crystal, space group, functional, nearest neighbours (Ca–S) [Å], nearest neighbours (Pb–S) [Å]
CaPb3S4, Cmmm, r2SCAN+rVV10, 2.87, 2.94